{"formula": "Ag₅CdY₃Sr₆", "sg": "Pmc2₁, #26", "case": "pair arrangement: intermediate", "xc": "HSE12s", "remark": "doubtful: it includes the strain energy of another functional's geometry", "energy change ΔE on forming the pair from isolated defects [eV]": -0.015}
{"formula": "Bi₈Se₅Cl", "sg": "R3̄m, #166", "case": "pair in the far arrangement", "xc": "HSE06+D3(BJ)", "remark": "doubtful: it includes the strain energy of another functional's geometry", "energy change ΔE on forming the pair from isolated defects [eV]": 0.204}